Crystal; Symmetry; System; Method; Remark; Full width at half maximum of the emission band at 0 K for electron capture at charge +3 [eV]
monoclinic HfO2; P2_1/c, #14; molybdenum interstitial (Mo_i), total magnetic moment 1 μB for q = +3 and 2 μB for q = +2, metastable configuration at q = +2; r2SCAN; "a lower electronic state was found; such values missed their lab check"; 0.43